Calculated properties

Crystal & Space group & Functional & zz component of the Sc electric-field-gradient tensor in its principal axis system [×10²¹ V/m²] & Electric field gradient asymmetry η at the scandium nucleus & Sc quadrupolar coupling magnitude [MHz] & Frequency of the uppermost Sc NQR line [MHz] & zz component of the Zn electric-field-gradient tensor in its principal axis system [×10²¹ V/m²] & Electric field gradient asymmetry η at the zinc nucleus \\
\hline
tetragonal ZnAu2Sc2 & P4/mbm & r2SCAN & 3.13 & 0.33 & 16.6 & 3.53 & 6.05 & 0.00 \\